First-principles data

optB88-vdW run on TaRh2Ni in P4/mmm finished: volume = 14.1 Å³ per atom